First-principles data

Task: estimate the PBEsol result for MoSi<sub>7</sub>C<sub>8</sub> [R3m, #160] (+1% uniaxial strain along [0001]).
Answer: DOS within ~0.4 eV of E<sub>F</sub> 0.124 states/eV per atom, E<sub>strain</sub> 1.673 meV per atom and uniaxial stress σ (positive in tension) 5.027 GPa

Task: estimate the rev-vdW-DF2 result for W<sub>2</sub>MoZrS<sub>8</sub> [P-6m2, #187].
Answer: DOS within ~0.4 eV of E<sub>F</sub> 0.146 states/eV per atom

Q: What does vdW-DF-cx give for NbTi<sub>3</sub>O<sub>8</sub> [P2/m, #10] (+2% biaxial strain in the (010) plane) (remark: doubtful)?
A: The DOS within ~0.4 eV of E<sub>F</sub> is 0.284 states/eV per atom.

Task: estimate the PBE result for WNbAlN<sub>3</sub> [P-62c, #190].
Answer: DOS within ~0.4 eV of E<sub>F</sub> 0.263 states/eV per atom and configurational energy (P-6 ordering taken as zero) 2.555 meV per atom

Task: estimate the r2SCAN+rVV10 result for Ni<sub>3</sub>Au<sub>2</sub>Ag<sub>3</sub>Sn<sub>4</sub> [P2/m, #10].
Answer: DOS within ~0.4 eV of E<sub>F</sub> 0.371 states/eV per atom

Task: estimate the r2SCAN result for TaS2 [Pa-3].
Answer: DOS within ~0.4 eV of E<sub>F</sub> 0.788 states/eV per atom

Task: estimate the PBEsol result for HfWN2 [C2/m].
Answer: DOS within ~0.4 eV of E<sub>F</sub> 0.322 states/eV per atom

Q: What does PBE give for Ni8GeSi3 [Imm2]?
A: The DOS within ~0.4 eV of E<sub>F</sub> is 0.508 states/eV per atom.

Q: What does PBEsol give for W<sub>2</sub>Mo<sub>2</sub>GeSi<sub>7</sub> [P4mm, #99]?
A: The DOS within ~0.4 eV of E<sub>F</sub> is 0.127 states/eV per atom.

Task: estimate the r2SCAN result for W3NbO8 [P2/m] (on the lattice of Ti3NbO8).
Answer: DOS within ~0.4 eV of E<sub>F</sub> 0.536 states/eV per atom

Task: estimate the PBE result for GeTaCSn [P3m1, #156] (at 6 GPa).
Answer: DOS within ~0.4 eV of E<sub>F</sub> 0.466 states/eV per atom

Task: estimate the PBE result for In<sub>4</sub>Al<sub>2</sub>N<sub>3</sub>P<sub>3</sub> [Cm, #8] (+4.5% shear strain between [010] and [100]).
Answer: DOS within ~0.4 eV of E<sub>F</sub> 0.106 states/eV per atom, E<sub>strain</sub> 3.989 meV per atom and τ<sub>shear</sub> 1.510 GPa

Task: estimate the PBEsol result for Ca3FeN3 [P63/m] (+1% biaxial strain in the (0001) plane).
Answer: DOS within ~0.4 eV of E<sub>F</sub> 0.314 states/eV per atom, max. atomic spin moment m<sub>s</sub> 1.707 Bohr magnetons, E<sub>strain</sub> 1.470 meV per atom and mean in-plane normal stress in the tension-positive convention 1.607 GPa

Task: estimate the PBEsol result for GeHfCSn [P3m1] (remark: doubtful).
Answer: DOS within ~0.4 eV of E<sub>F</sub> 0.375 states/eV per atom

Q: What does r2SCAN give for Ru<sub>6</sub>Ir [P-3m1, #164] (+1.6% biaxial strain in the (10-10) plane, other dimensions held)?
A: The DOS within ~0.4 eV of E<sub>F</sub> is 0.862 states/eV per atom, the E<sub>strain</sub> is 16.83 meV per atom and the mean in-plane normal stress in the tension-positive convention is 12.23 GPa.

Q: What does PBEsol give for WV7N8 [P-3m1]?
A: The DOS within ~0.4 eV of E<sub>F</sub> is 0.411 states/eV per atom.

Task: estimate the PBE result for MnNi<sub>3</sub> [P4/mmm, #123] (+1.6% uniaxial strain along [001], other dimensions held) (remark: doubtful).
Answer: DOS within ~0.4 eV of E<sub>F</sub> 1.393 states/eV per atom

Task: estimate the r2SCAN+rVV10 result for WRe<sub>3</sub>O<sub>12</sub> [Pmm2, #25] (remark: doubtful).
Answer: DOS within ~0.4 eV of E<sub>F</sub> 0.311 states/eV per atom

Q: What does revTPSS give for ZrV<sub>5</sub>CN<sub>5</sub> [P3m1, #156] (+2% biaxial strain in the (0001) plane, other dimensions held)?
A: The DOS within ~0.4 eV of E<sub>F</sub> is 0.466 states/eV per atom.

Q: What does optB86b-vdW give for HfZrNbN3 [P-3m1] (P-3m1 order with 0% unlike pairs)?
A: The DOS within ~0.4 eV of E<sub>F</sub> is 0.399 states/eV per atom.

Q: What does TPSS give for Co3Ni5Si3Ge [Pm] (+2.25% shear strain between [001] and [100])?
A: The DOS within ~0.4 eV of E<sub>F</sub> is 0.622 states/eV per atom.

Task: estimate the LDA result for CoNi<sub>4</sub>Si<sub>10</sub> [I4/m, #87] (+3% shear strain between [001] and [100]).
Answer: DOS within ~0.4 eV of E<sub>F</sub> 0.227 states/eV per atom, E<sub>strain</sub> 4.166 meV per atom and τ<sub>shear</sub> 3.435 GPa

Q: What does SCAN give for ZrWB<sub>4</sub> [P-6m2, #187] (on the lattice of NbWB4)?
A: The DOS within ~0.4 eV of E<sub>F</sub> is 0.169 states/eV per atom.

Q: What does PBE give for Ba<sub>3</sub>Mo<sub>2</sub>O<sub>7</sub> [I4/mmm, #139] (on the lattice of Ba3Zr2O7)?
A: The DOS within ~0.4 eV of E<sub>F</sub> is 0.393 states/eV per atom.

Q: What does vdW-DF-cx give for Ge<sub>3</sub>BiGaTe<sub>6</sub> [R3m, #160] (+2.4% biaxial strain in the (0001) plane) (remark: doubtful: the average over energy may be far from the value at the Fermi level itself, and can even change the other way)?
A: The DOS within ~0.4 eV of E<sub>F</sub> is 0.375 states/eV per atom.

Q: What does LDA give for Pb<sub>7</sub>Ge<sub>3</sub>Sn<sub>4</sub> [R3m, #160] (at 1.5 GPa)?
A: The DOS within ~0.4 eV of E<sub>F</sub> is 0.150 states/eV per atom.

Task: estimate the LDA (VWN) result for Hf₃ReS₈ [No. 187] (remark: doubtful).
Answer: DOS within ~0.4 eV of E<sub>F</sub> 0.303 states/eV per atom

Task: estimate the LAK result for ThCr2Si2-type BaCo<sub>2</sub>As<sub>2</sub> [I4/mmm, #139] (spins alternating (001) planes).
Answer: DOS within ~0.4 eV of E<sub>F</sub> 0.686 states/eV per atom and max. atomic spin moment m<sub>s</sub> 0.740 Bohr magnetons

Task: estimate the LDA result for In<sub>3</sub>NAsSb [P3m1, #156].
Answer: DOS within ~0.4 eV of E<sub>F</sub> 0.159 states/eV per atom

Task: estimate the PBE result for W<sub>6</sub>AlSiC<sub>4</sub> [P-6m2, #187] (+2% uniaxial strain along [1-100], other dimensions held).
Answer: DOS within ~0.4 eV of E<sub>F</sub> 0.600 states/eV per atom

Task: estimate the PBE result for Mg<sub>4</sub>As<sub>2</sub>S [P-6m2, #187] (P-6m2 order with 50% unlike pairs).
Answer: DOS within ~0.4 eV of E<sub>F</sub> 0.247 states/eV per atom and relative energy taking the P-6m2 atomic ordering with 100% unlike-species pairs as zero 106.8 meV per atom

Task: estimate the revPBE+D3(BJ) result for AgCu<sub>3</sub>As<sub>4</sub>S<sub>4</sub> [Pm, #6] (-3% biaxial strain in the (001) plane).
Answer: DOS within ~0.4 eV of E<sub>F</sub> 0.095 states/eV per atom